At the r²SCAN level, W (space group Im-3m) (in tension along [100], other stresses relaxed) shows an interatomic distance for the most elongated W–W neighbor pair under 0% tensile strain of 3.167 Å, an interatomic distance for the most elongated W–W neighbor pair under 1% tensile strain of 3.199 Å, an interatomic distance for the most elongated W–W neighbor pair under 2.5% tensile strain of 3.246 Å, an interatomic distance for the most elongated W–W neighbor pair under 5% tensile strain of 3.325 Å, an interatomic distance for the most elongated W–W neighbor pair under 7.5% tensile strain of 3.404 Å and an interatomic distance for the most elongated W–W neighbor pair under 10% tensile strain of 3.484 Å.